formula, case, functional, remark, result
the reactant complex of the gas-phase abstraction MoCp2Cl2 + SiH3 → MoCp2Cl + SiH3Cl, doublet, ωB97X-D3(BJ), -, entropy at 298 K and 1 bar relative to the separated reactants -136.7 J/(mol K); total Hirshfeld charge on the first reactant's atoms 0.15 e; net spin population on the first reactant's atoms 0.10
product complex of the gas-phase protolysis MoO2(acac)2 + HI → MoO2(acac)I + Hacac, "singlet; Hacac: acetylacetone (enol), acac: acetylacetonate", ωB97X-D3(BJ), -, entropy at 298 K and 1 bar relative to the separated reactants -137.2 J/(mol K); total Hirshfeld charge on the first reactant's atoms 0.09 e
intermediate minimum on the potential energy surface for the gas-phase ligand exchange MoOF4 + Al(C2H5)3 → MoO(C2H5)F3 + Al(C2H5)2F, "S = 0, new bonds formed and old bonds not yet broken", ωB97X-D3(BJ) (ωB97X-V for some structures), -, entropy at 298 K and 1 bar relative to the separated reactants -181.4 J/(mol K)
initial complex formed between Pt(CH3)2 and H2S in the gas phase before the oxidative-addition step that yields PtH(CH3)2(SH), spin multiplicity 1, ωB97X-D3(BJ), -, entropy at 298 K and 1 bar relative to the separated reactants -141.4 J/(mol K); total Hirshfeld charge on the first reactant's atoms -0.17 e
the reactant complex of the gas-phase abstraction Rh(EtCp)(CO)2 + CH3 → Rh(cyclo[C(CH2CH2)CHCHCHCH])(CO)2 + CH4, doublet, ωB97X-D3(BJ), -, entropy at 298 K and 1 bar relative to the separated reactants -93.9 J/(mol K); total Hirshfeld charge on the first reactant's atoms 0.01 e; net spin population on the first reactant's atoms 0.02
the reactant complex of the gas-phase oxidative addition Ru(CH2CHCH2)2 + HI → RuH(CH2CHCH2)2I, singlet, ωB97X-D3(BJ), -, entropy at 298 K and 1 bar relative to the separated reactants -138.5 J/(mol K); total Hirshfeld charge on the first reactant's atoms -0.16 e
reactant complex of the gas-phase protolysis MoCp2Cl2 + HCOOH → Mo(HCOO)CpCl2 + CpH, spin multiplicity 1, ωB97X-D3(BJ), -, entropy at 298 K and 1 bar relative to the separated reactants -164.3 J/(mol K); Cl-H distance (additional bond between the two reactants) 2.08 Å; Cl-H Mayer bond order (additional bond between the two reactants) 0.18; total Hirshfeld charge on the first reactant's atoms 0.08 e
gas-phase RhCl(CO)2 + In(CH3)3 ligand-exchange product complex before dissociation into Rh(CH3)(CO)2 and In(CH3)2Cl, spin multiplicity 1, ωB97X-D3(BJ), -, entropy at 298 K and 1 bar relative to the separated reactants -196.4 J/(mol K); Rh-In distance (additional bond between the two reactants) 2.65 Å; Rh-In Mayer bond order (additional bond between the two reactants) 0.34; total Hirshfeld charge on the first reactant's atoms -0.03 e
encounter complex of IrCl3 and CH3CH(CH3)OH in the gas-phase protolysis yielding Ir(CH3CH(CH3)O)Cl2 and HCl, S = 1, ωB97X-D3(BJ), -, entropy at 298 K and 1 bar relative to the separated reactants -177.1 J/(mol K); total Hirshfeld charge on the first reactant's atoms -0.29 e; net spin population on the first reactant's atoms 1.95
an intermediate of the gas-phase ligand exchange InF3 + SiH2I2 → InF2I + SiH2FI, "singlet, with both the old and the new bonds, off the path", ωB97X-D3(BJ), -, entropy at 298 K and 1 bar relative to the separated reactants -159.0 J/(mol K); total Hirshfeld charge on the first reactant's atoms -0.14 e
gas-phase TaHI4···AlH3 adduct formed prior to ligand exchange to TaH2I3 and AlH2I, spin multiplicity 1, ωB97X-D3(BJ), -, entropy at 298 K and 1 bar relative to the separated reactants -160.2 J/(mol K); Ta-Al distance (additional bond between the two reactants) 2.84 Å; Ta-Al Mayer bond order (additional bond between the two reactants) 0.40; H-Al distance (additional bond between the two reactants) 1.72 Å; H-Al Mayer bond order (additional bond between the two reactants) 0.40; total Hirshfeld charge on the first reactant's atoms 0.05 e
reactant adduct in the vapor-phase protolysis step RhF5I + HI → RhF4I2 + HF, S = 1/2, ωB97X-D3(BJ), spin-contaminated; a ground state's spin is unsure, entropy at 298 K and 1 bar relative to the separated reactants -120.0 J/(mol K)